rev-vdW-DF2 gives the band of the N-C stretch of CH3 bonded to N (mixed with the N-C stretch of CH2 bonded to C and N; skeletal bend at Hf bonded to three N and O; the highest in wavenumber of 3 such; one mode per cell) at the reacting site after the step O-H* + Hf(NEtMe)4 → O-Hf(NEtMe)3* + HNEtMe on amorphous SiO2 with 4.1 OH per nm² (1.5 nm² cell) (remark: such values missed their lab check in r2SCAN+rVV10; one small patch, and a learned potential made the glass; the product may have lower forms) a vibrational frequency in the harmonic approximation of 1150 1/cm.

PBEsol predicts that the band of the rock of CH3 bonded to Si (the highest in wavenumber of 3 such; 3 modes per cell) at the reacting site after the step Si-H* + SiMe3(NMe2) → Si-SiMe3* + HNMe2 on Si(100)-(2×1), with one H on each dimer atom (1.2 nm² cell) (remark: the product may have lower forms) has an intensity-weighted average harmonic wavenumber of 817 1/cm.

r2SCAN predicts that the Ti-H pair (Ti_{Si}–H_{i}) in 4H-SiC in P63mc (4H polytype, charge +1, Cs symmetry, local vibrational mode: the 2nd highest of 2, in a phonon gap) (remark: its lab check passed, but had no case like this) has a vibrational frequency in the harmonic approximation of 718 1/cm and a harmonic vibrational frequency with carbon-13 substituted for carbon-12 at a neighbouring site 1.08 Å from the defect's hydrogen atom of 708 1/cm.

PBEsol at r2SCAN's lattice predicts that the N-N pair (N_{i}–N_{i}) in m-HfO2 (charge +2, at a 3-fold site of O, C1 symmetry, local vibrational mode: the highest of 4, shared by the defect's N and N) (remark: its lab check passed, but had no case like this) has a vibrational frequency in the harmonic approximation of 1648 1/cm.

rev-vdW-DF2 predicts that the band of the torsion of CH3 bonded to N (the lower in wavenumber of 2 such; one mode per cell) at the reacting site after the step N-H* + HfCp(NMe2)3 → N-Hf(C5H5)(NMe2)2* + HNMe2 on β-Si3N4(0001) with 6.0 NH2/nm² and 6.0 NH/nm² (1.5 nm² cell) (remark: such values missed their lab check in r2SCAN+rVV10; the product may have lower forms; less sure, as it couples to atoms that were held) has a vibrational frequency in the harmonic approximation of 286 1/cm.

r2SCAN+rVV10 predicts that a gain peak (mostly the O-H stretch of weakly hydrogen-bonded OH bonded to two Al; the lower in wavenumber of 2 such) in the infrared difference spectrum (after less before, reacting groups only, field normal to the surface, 20 cm-1 line width) of the step O-H* + SiMe2(NMe2)2 → O-SiMe2(NMe2)* + HNMe2 on hydroxylated α-Al2O3(0001), with 15.3 bridging OH per nm² (1.4 nm² cell) (remark: such values missed their lab check in r2SCAN+rVV10; the product may have lower forms) has a vibrational frequency in the harmonic approximation of 3850 1/cm.

RPBE gives the vacancy-H pair (V_{N}–H_{i}) in hexagonal BN (at the measured lattice, charge 0, Cs symmetry, local vibrational mode: the only one, mainly a stretch of B-H) a vibrational frequency in the harmonic approximation of 2634 1/cm.

rev-vdW-DF2 predicts that the band of the Si-H stretch of SiH bonded to Ge and two Si (one mode per cell) at the reacting site after the step AsH3(g) → AsH2* + H* (at the two atoms of one dimer (bare Si and bare Si)) on clean Si0.5Ge0.5(001)-2×1 (2.5 nm² cell) (remark: the product may have lower forms) has a vibrational frequency in the harmonic approximation of 2080 1/cm.

r2SCAN+rVV10 gives the band of the bend of PH bonded to two In and P (the higher in wavenumber of 2 such; 4 modes per cell) on InP(100)-(2×2), ending in P dimers with one H each (1.4 nm² cell) an intensity-weighted average harmonic wavenumber of 752 1/cm and a harmonic wavenumber after deuteration (H → D) of 542 1/cm.